First-principles data

At the r2SCAN level, the (100) face of monoclinic NaAu3Hf2O6 (C2/m, No. 12) shows a surface energy of 0.79 J/m².